First-principles data

- Eu2F5 (space group C2/c): r2SCAN ρλ product along the least favorable axis 235 ×10⁻¹⁶ Ω m², degree of spin polarization of the current 100 %
- MgZnAl (space group Pnma, orthorhombic): r2SCAN ρλ product along the least favorable axis 23.2 ×10⁻¹⁶ Ω m²
- V3WCr (space group C2/m, monoclinic): r2SCAN ρλ product along the least favorable axis 9.05 ×10⁻¹⁶ Ω m²
- Ca2PdAs2 (space group C2/m, monoclinic): r2SCAN ρλ product along the least favorable axis 81.3 ×10⁻¹⁶ Ω m²
- La2Au2Sn (space group Immm): r2SCAN ρλ product along the least favorable axis 20.6 ×10⁻¹⁶ Ω m²
- Cr2(PO4)3 (space group R-3c, rhombohedral): r2SCAN+U ρλ product along the least favorable axis 82.7 ×10⁻¹⁶ Ω m², degree of spin polarization of the current 100 %
- Sn6As5 (space group C2/m, monoclinic): r2SCAN+rVV10 ρλ product along the least favorable axis 22.9 ×10⁻¹⁶ Ω m²
- GdScGe (space group I4/mmm, tetragonal): r2SCAN ρλ product along the least favorable axis 71.7 ×10⁻¹⁶ Ω m², degree of spin polarization of the current 69 %
- Y2VRu3 (space group Cmmm, orthorhombic): r2SCAN ρλ product along the least favorable axis 20.3 ×10⁻¹⁶ Ω m²
- BaCa2MgNi (space group P4/mmm, tetragonal): r2SCAN ρλ product along the least favorable axis 29.5 ×10⁻¹⁶ Ω m², degree of spin polarization of the current 12 %
- Y3ZnAl3 (space group C2/m, monoclinic): r2SCAN ρλ product along the least favorable axis 35.7 ×10⁻¹⁶ Ω m², degree of spin polarization of the current 16 %
- Sc2Zn15Al2 (space group R-3m): r2SCAN ρλ product along the least favorable axis 23.4 ×10⁻¹⁶ Ω m²
- IrPtIn2 (space group P4/mmm): r2SCAN ρλ product along the least favorable axis 16.3 ×10⁻¹⁶ Ω m²
- La4InSbN (space group Cmcm, orthorhombic): r2SCAN+rVV10 ρλ product along the least favorable axis 49.2 ×10⁻¹⁶ Ω m², degree of spin polarization of the current 3 %
- Y8PtTe4Se3 (space group R-3m, rhombohedral): r2SCAN+rVV10 ρλ product along the least favorable axis 42.0 ×10⁻¹⁶ Ω m²
- CrNiRh2 (space group Pmmm, orthorhombic): r2SCAN ρλ product along the least favorable axis 8.74 ×10⁻¹⁶ Ω m²
- Y3Ru2 (space group I4/mmm, tetragonal): r2SCAN+rVV10 ρλ product along the least favorable axis 18.1 ×10⁻¹⁶ Ω m²
- PtCuAu (space group I4mm): r2SCAN ρλ product along the least favorable axis 10.8 ×10⁻¹⁶ Ω m²
- ScZrCS (space group P-3m1, trigonal): r2SCAN ρλ product along the least favorable axis 311 ×10⁻¹⁶ Ω m²
- ScHf2AuN (space group P4/mmm, tetragonal): r2SCAN ρλ product along the least favorable axis 35.9 ×10⁻¹⁶ Ω m²
- SrMgAu4Al2 (space group R-3m): r2SCAN ρλ product along the least favorable axis 28.6 ×10⁻¹⁶ Ω m²
- Am7O12 (space group R-3, rhombohedral): r2SCAN ρλ product along the least favorable axis 143 ×10⁻¹⁶ Ω m², degree of spin polarization of the current 100 %
- YPdGa (space group P-6m2): r2SCAN ρλ product along the least favorable axis 11.8 ×10⁻¹⁶ Ω m²
- Ag2SnV3S6 (space group P-62m, hexagonal): r2SCAN ρλ product along the least favorable axis 33.6 ×10⁻¹⁶ Ω m²